Simulation summary

titanium orthosilicate (I-4, tetragonal) by GW (G0W0 from PBE) => calculated band gap 7.10 eV
Hg2Cd2SSeTe2 (Pmm2, orthorhombic) by PBEsol => calculated band gap 0.00 eV
RbH2PO3Te (Cm, monoclinic), in the KH2PO3Te lattice by PBE0@PBE => calculated band gap 4.92 eV
ilmenite sodium metaantimonate, +2.4% equibiaxial strain in (0001), other strain components zero by HSE06@PBE => calculated band gap 3.78 eV [expt.: unstrained NaSbO3 (ilmenite, R-3): band gap 3.6 eV]
AlGa2PAs2 (I-4m2, tetragonal), +3% (001) biaxial strain by PBE => calculated band gap 0.66 eV
Sn3S5Se (P3m1, trigonal) by HSE06@PBE => calculated band gap 1.44 eV
AlIn2N3 (Cmc2_1, orthorhombic) by HSE06@PBE => calculated band gap 1.74 eV
ScInGa2O6 (P3m1), +1% biaxial strain in the (0001) plane by mBJ => calculated band gap 3.94 eV
copper dichloride (P4/mmm, tetragonal) by PBE+D3(BJ) => calculated band gap 0.00 eV
SnHgS2 (P-6m2, hexagonal) by HSE03 => calculated band gap 0.53 eV
ScInCu2O4 (P-3m1, trigonal), +1.5% (11-20) biaxial strain by LDA => calculated band gap 0.47 eV
Li2SbNbO6 (R-3), +2% uniaxial strain along [11-20] by HSE06@PBE => calculated band gap 4.66 eV